At the SevenNet-l3i5 (machine-learned potential) level, the (100) surface of rutile SnO2 [P42/mnm] (9.7 Å film) shows a surface energy of 1.09 J/m2.